Simulation summary

We ran r²SCAN on interstitial B at the coincidence interface of C54 TiSi2(001) with Si-terminated 3C-SiC(111) (one solute atom per 0.59 nm², matched at 3:7 surface cells, rotated by 10.7°, SiC strained by 1.6% and 1%, with a the shortest axis and c the longest) (remark: not checked against measurements; an idealized interface, with no sites tried inside the SiC; a lower, rearranged form isn't counted) and found that its E_seg,FS (interstitial site in bulk TiSi2, solute on the TiSi2 fracture surface, negative if favourable) is -0.62 eV.
We ran r²SCAN on interstitial O at the metastable form of the coincidence interface of C54 TiSi2(001) with N-terminated TiN(111) (one solute atom in 1.38 nm², cells matched 7:19 at the surfaces, in-plane twist 4.2°, TiN strains -3.1% and -3.6%, abc setting ordered shortest to longest) (remark: not checked against measurements; an idealized interface, with no sites tried inside the TiN; the clean interface may be only metastable; the fracture surfaces are metastable; the host has moments that may be an artifact; the conductor would break within itself first) and found that its EFS^seg, bulk TiSi2 interstitial site to TiN fracture surface (negative if bound) is 0.75 eV.